DFT results

| Crystal | Space group | System | Functional | Remark | Result |
|---|---|---|---|---|---|
| ordered BaZr0.5Ti0.5O3 | P4/mmm | +1.2% uniaxial strain along [110] | MACE-MPA-0+D3(BJ) (machine-learned potential) | - | cell volume per atom 14.1 Å³ per atom |
| HfZr2VN4 | C2/m | - | r2SCAN meta-GGA | - | enthalpy of formation -1.82 eV/atom |
| Rb2MnOF4 | Cmcm | - | PBE+U | - | a-axis length 6.144 Å; lattice parameter b 14.65 Å; unit cell dimension c 6.690 Å |
| PtTiN2 | R-3m | - | SevenNet-l3i5 (machine-learned potential) | doubtful: it relaxed to a cell whose proportions differ from the given one's by over 8% | lowest optical phonon frequency at Γ (imaginary shown as negative) -100.9 cm⁻¹ |
| Pt3NiGeSi3 | Pm | - | DFT (PBEsol) | - | a-axis length 5.489 Å; lattice parameter b 3.567 Å; unit cell dimension c 5.905 Å; density ρ 11.50 g/cm³; mean NN distance 2.379 Å; β (conventional cell) 90.06 ° |
| In6P3As2Sb | P-4m2 | -3.6% uniaxial strain along [110] | DFT (PBEsol) | - | cell volume per atom 27.5 Å³ per atom |
| ordered In0.5Al0.5Sb | P-6m2 | - | PBE+D3(BJ) | doubtful: it includes the strain energy of another functional's geometry | enthalpy of formation 0.22 eV/atom |
| Na2TaBiO6 | P4/mmm | - | DFT (PBEsol) | - | cell volume per atom 13.6 Å³ per atom |